CaCo2Ge2 [#139]
functional: MACE-MPA-0 (machine-learned potential)
lowest optical-branch frequency at the BZ center (negative for an imaginary mode): 120.0 cm⁻¹

CaPdAlSi2 [I-4m2]
functional: HSE06 hybrid DFT
lowest optical-branch frequency at the BZ center (negative for an imaginary mode): 91.76 cm⁻¹

BaCaSe2O6 [R-3]
functional: HSE06 hybrid DFT
lowest optical-branch frequency at the BZ center (negative for an imaginary mode): 65.85 cm⁻¹

HfTi4S10 [C2/m], +0.8% biaxial strain in the (001) plane
functional: r2SCAN+rVV10
lowest optical-branch frequency at the BZ center (negative for an imaginary mode): 32.48 cm⁻¹